Simulation summary

We ran PET-OMAD-S (machine-learned potential) on tetragonal TaNb2C3 in P4/nmm and found that its elastic constant C44 is 105.6 GPa, its Poisson's ratio (Hill average) is 0.283, its longitudinal speed of sound in a polycrystal is 6.831 km/s, its transverse speed of sound in a polycrystal is 3.758 km/s and its elastic Debye temperature is 560.7 K.
When a neutral vacancy on the lanthanum sublattice in tetragonal LaRh2P2 in P4/nmm (cell size N_atoms = 40) is calculated with DFT (PBEsol) (remark: doubtful: it relaxed to a cell whose proportions differ from the given one's by over 8%), the density of states within about 0.4 eV of the Fermi level is 0.558 states/eV per atom.
We ran PET-OMat-S (machine-learned potential) on orthorhombic AgPSe in Pnma and found that its volume is 23.4 Å³ per atom.
We ran DFT (PBEsol) on hexagonal CsY2TlSe4 in P-6m2 and found that its elastic Debye temperature is 213.9 K.